At the HISS level, Pd5Sn (C2/m) shows a cell volume per atom of 15.5 A^3/atom.